DFT results

Calculations on F migration by the interstitial mechanism in Pd [Fm-3m] (under 1 bar of F2, as if the solution stayed dilute and no compound formed) with r2SCAN + harmonic transition-state theory (remark: not checked against measurements; run without spin, though r2SCAN would give the crystal moments) yield a log10 permeability in atoms/(m·s) at 100 °C of 2.2, a log10 permeability in atoms/(m·s) at 400 °C of 9.6 and a log10 permeability in atoms/(m·s) at 800 °C of 13.1. With PBEsol ΔSCF on r2SCAN+rVV10 geometries, we obtain for a C atom (bonded to 3 H and N; one of 2 alike) of intact adsorbed HNMe2 on bare monoclinic HfO2(001) (coverage 0.95 per nm²) (remark: not checked against measurements; the surface is metastable, as it has a lower form) a C 1s CLS referenced to C bonded to 3 H and N in free HNMe2 molecule of 0.06 eV. With r2SCAN + T-matrix, we obtain for a Ge-on-In substitution (Ge(In)) in ZB InAs (charge +1) (remark: not checked against measurements; the defect's scattering is probably a little low; a charged defect's resonance can depend on the cell's size; the host's gap nearly or wholly closes in this functional) a lowest phonon scattering resonance frequency (sharp or broad) from phase-shift analysis of 2.4 THz. Calculations on a surface In atom (bonded to 4 O, and to Cl of the adsorbate; 0.8 Å below the adsorbate-free surface's top heavy atom) beside reacted TiCl4 (split into Cl3Ti (on In and O) and Cl (on In)) on uncovered (111) face of In2O3 in its bixbyite form (coverage 0.56 per nm²) with r2SCAN ΔSCF on r2SCAN+rVV10 geometries (remark: its lab check passed, but had no case like this; other products may be lower) yield a ΔBE(In 3d5/2) vs. the substrate peak of 0.24 eV, an In 3d5/2 CLS in the initial-state approximation, relative to the substrate peak of 0.17 eV and a screening component of the substrate-referenced indium 3d5/2 binding-energy shift of 0.07 eV. Calculations on an O atom (bonded to 1 In, 1 Ga and 1 Zn; 3.55 Å from the defect) at interstitial H (charge -1; as a hydroxyl; nearest metals Ga at 2.3 Å, Ga at 2.6 Å, Zn at 2.6 Å, Ga at 2.7 Å and In at 2.9 Å) in amorphous In-Ga-Zn oxide (In:Ga:Zn = 3:2:1) with LAK on r2SCAN geometries (remark: such values missed their lab check; a learned potential made the glass; it may ionize in a larger cell; metals trap two of the electrons, and in HSE06 such forms are almost never as stable as charge +1) yield a C_Q(¹⁷O) of 5.71 MHz. With ωB97M-V/C-PCM//B3LYP-D4, we obtain for aqueous Si-O scission with OH⁻ as the etching species (Si(OSiH3)(OH)2-OSiH3 cluster for SiO2) (1 further explicit water, etchant at 1 mol/L, associative path) (remark: this method missed its lab check; the change with temperature is unreliable; with so few waters the barrier may be far off) a log10 of the per-bond transition state theory rate in s⁻¹ at 80 °C in 1 M etchant of 5.8. Calculations on a free-standing (100) film of 6 cation layers cut from polar orthorhombic (Pca21) Hf0.5Zr0.5O2 (polar axis c, Hf and Zr in alternate planes, 1×2 cell, bare, doped with 1 Y for Hf and 1 interstitial H per 51 Å² cell, dopants in the outermost cation layer at the face with the lower vacuum level before doping) with r2SCAN on r2SCAN+rVV10 geometries (remark: not checked against measurements; the doped film is only metastable) yield an energy of solution with bixbyite Y2O3 and H2O as reactants and monoclinic HfO2 as product of -1.366 eV per Y and a change in vacuum level difference upon doping (initially higher-E_vac face minus initially lower-E_vac face) of 1.24 eV. Calculations on an O atom (bonded to 2 In and 1 Ga; 2.83 Å from the defect) at an O vacancy holding one H (charge +1; as H on metal; the missing O was bonded to 1 In and 2 Ga; nearest metals Ga at 1.8 Å, Ga at 2.2 Å, In at 3.3 Å, In at 3.4 Å and Ga at 3.5 Å) in amorphous 1:2:1 indium-gallium-zinc oxide with HSE06 on r2SCAN geometries (remark: such values missed their lab check; a learned potential made the glass) yield a C_Q(¹⁷O) of 6.16 MHz. Calculations on Co [#225] (in tension along [100], other stresses relaxed) with DFT (PBEsol) (remark: past the first instability in PBEsol) yield an ε_trans along [010] at ε_axial = +30% of -5.8 %, an ε_trans along [010] at ε_axial = +32.5% of -6.1 %, an ε_trans along [010] at ε_axial = +35% of -6.4 %, an ε_trans along [010] at ε_axial = +37.5% of -6.6 %, an ε_trans along [010] at ε_axial = +40% of -6.7 % and an ε_trans along [010] at ε_axial = +42.5% of -6.9 %. Calculations on the Mg-B pair (Mg(Ga)–B(Ga)) in zinc blende GaAs (charge -1, Cs symmetry, local vibrational mode: the highest of 6) with r2SCAN meta-GGA yield a fractional contribution of the defect's boron atom to the kinetic energy of the mode of 0.94, a fraction of the mode's kinetic energy on one As atom 2.14 Å from the defect B atom of 0.04 and an angle of the mode eigenvector to a ⟨110⟩ axis at the defect's boron atom of 9 deg. Calculations on a Zn atom (bonded to 4 O; to 5 O without the defect; 2.41 Å from the defect) at an O vacancy (charge +2; the missing O was bonded to 2 Ga and 2 Zn; nearest metals Ga at 2.1 Å, Ga at 2.3 Å, Zn at 2.4 Å, Zn at 2.7 Å and Ga at 3.6 Å) in non-crystalline Ga-Zn oxide of metal composition Ga:Zn = 2:1 with HSE06 on r2SCAN geometries (remark: such values missed their lab check; a learned potential made the glass) yield a ⁶⁷Zn quadrupole coupling constant (C_Q) of -24.6 MHz. Calculations on the P21/c monoclinic phase of HfO2 with Ba dopants on 6.25% of cation sites and Nb co-dopants on 12.5% (stress-free, one quasi-random Hf26Nb4Ba2O64 cell) with r2SCAN+rVV10 yield a unit-cell angle β of 98.4 deg and an average volume per cation of 35.04 Å3. Calculations on one impact of a neutral 50 eV Ar atom on adsorbate-free buckled-dimer Si(100)-p(2×2) surface (incident at 55° from the normal, on a line that passes 1.52 Å from Si 0.7 Å below the top and 1.34 Å from Si 1.4 Å below the top, slab at 0 K, depths below the host's highest atom, negative above it) with r2SCAN molecular dynamics (remark: one trajectory, not a mean) yield a projectile d_NN (t = 0.8 fs) of 3.82 Å, a projectile d_NN (t = 5 fs) of 3.50 Å, a projectile d_NN (t = 9.2 fs) of 3.28 Å, a projectile d_NN (t = 13.4 fs) of 3.18 Å, a projectile d_NN (t = 17.6 fs) of 3.22 Å and a projectile d_NN (t = 21.8 fs) of 2.89 Å. Calculations on the Sn-O pair (Sn(C)–O(C)) in C [#227] (charge +2, atom: O with 3 C at 1.61 to 1.63 Å and 1 Sn at 1.93 Å, part of the defect) with HSE06 ΔSCF on r2SCAN geometries (remark: such values missed their lab check; one k-point can split like atoms by about 0.3 eV) yield a ΔE_B(O 1s) relative to O_i (q = 0) of 4.36 eV. Calculations on a 4-atom Cu cluster on the bare IrO2(110) surface (lowest heaped or upright form) with r2SCAN+rVV10 (remark: may include a change of the surface itself; the thin slab distorts) yield a shortest Cu-Cu bond length in the cluster of 2.28 Å, a min. distance to a surface oxygen atom of 1.88 Å, a sum of the Bader charges of the cluster atoms of 1.41 e, a total Hirshfeld spin moment of the cluster of 0.0 μB and a cluster–substrate binding energy excluding the relaxation of the detached cluster (positive = bound) of 8.20 eV. With rev-vdW-DF2, we obtain for the dissociation Si2H6* → SiH3SiH2* + H* on the mixed Ru/Si-terminated RuSi(110) surface (CsCl structure) precovered with 3.1 PF3 per nm² (0.97 nm² cell) a Si-H bond length in the transition state (breaking bond) of 3.59 Å, a magnitude of the TS imaginary frequency with the slab atoms held fixed of 227 cm-1, a Bader charge on the adsorbate in the transition state (net) of 0.16 e and a zero-point energy correction to the forward activation energy of -0.05 eV. Calculations on the band of the bend of GeH bonded to three Si (2 modes per cell) at the reacting site before the step O-H* + SiMe3(NMe2) → O-SiMe3* + HNMe2 on Si0.5Ge0.5(100), with OH on each dimer's Si and H on its Ge, on alternate sides of the row (1.2 nm² cell) with r2SCAN+rVV10 (remark: one random arrangement of the alloy) yield an intensity-weighted band centre (harmonic) of 563 cm-1 and a harmonic frequency of the deuterated isotopologue (D replacing H) of 403 cm-1. With r2SCAN+rVV10, we obtain for a single Sb adatom at a close-packed step of Ag(100) (remark: not checked against measurements) an E_ad at the lower side of the step edge (isolated-atom reference, negative = stable) of -3.488 eV. Calculations on rock salt GaN with Dy on 4.17% of the cation sites (stress-free, one quasi-random Ga46Dy2N48 cell) with r2SCAN+rVV10 (remark: not checked against measurements) yield a lattice parameter a of 4.248 Å. With r2SCAN meta-GGA, we obtain for C on O's site next to interstitial Cu in α-quartz SiO2 [P3221] (net spin 1 μB at charge -2 and 0 μB at charge -3, in a metastable form at charge -3) (remark: one charge is never the lowest (negative U); an unsure charge correction; such values missed their lab check) an energy released on relaxing charge state -2 from the equilibrium geometry of charge state -3 to its own of 1.49 eV, a Huang–Rhys factor in charge state -2, starting from the geometry of charge state -3 of 64, a ħΩ (charge -2, -2/-3 configuration coordinate) of 19 meV, an energy released on relaxing charge state -3 from the equilibrium geometry of charge state -2 to its own of 1.74 eV, a Huang–Rhys factor in charge state -3, starting from the geometry of charge state -2 of 63 and a ħΩ (charge -3, -2/-3 configuration coordinate) of 23 meV. With RPBE//rev-vdW-DF2, we obtain for HCO adsorbed on Ir(111) precovered with 2.9 PF3 per nm² (1.03 nm² cell) (remark: the same calculation in rev-vdW-DF2 missed its lab check on clean surfaces) a formation energy referenced to gas-phase CH4, H2O and H2 of 1.86 eV and a change in adsorbate binding energy from the clean surface (positive = weakened, negative = strengthened) of 0.08 eV. Calculations on Ga on Ge's site next to Si on Ge's site in rutile GeO2 [P42/mnm] (charge 0, spin 1/2, about Cs symmetry, nucleus: Ge with 6 O at 1.87 to 1.92 Å, 4.27 Å from the atom with the most spin, mean of 2 alike) with HSE06 hybrid DFT yield a nuclear quadrupole coupling constant C_Q of ⁷³Ge of 17.8 MHz, a quadrupole asymmetry parameter of 0.24, a ∫(ρ↑ − ρ↓) dV over the atom's Voronoi cell of 0.000 electrons, a spin-up minus spin-down s occupation in the atom's PAW sphere of -0.001 electrons and an atomic d spin population ρ_d (PAW sphere) of 0.001 electrons. Calculations on Rh(MeCp)(chd) adsorbed on Rh(211) precovered with 7.9 NH per nm² (1.78 nm² cell, chd: 1,3-cyclohexadiene) with r2SCAN+rVV10//rev-vdW-DF2 (remark: the same calculation in rev-vdW-DF2 missed its lab check on clean surfaces; an adsorbate's ring lies on the surface, and has nearly left its metal; the slab's lower magnetic state isn't used; it binds differently on the clean surface) yield a change in adsorbate binding energy from the clean surface (positive = weakened, negative = strengthened) of 2.45 eV. With DD-RSH-CAM + a hydrogenic model with r2SCAN's band mass, we obtain for a Li-on-Pb substitution (Li(Pb)) in galena (PbS) (remark: spin-orbit coupling matters here, and is left out; this method missed its lab check) an acceptor level (0/-1) above E_v of 0.00 eV and an acceptor level (0/-1) below E_c of 0.59 eV.